Calculated properties

| Crystal | Space group | Method | Mixing energy relative to MoAl and NbAl in the P4/nmm structure [meV atom⁻¹] |
|---|---|---|---|
| NbMoAl₂ | P4mm, tetragonal | RPA@r2SCAN | 3.527 |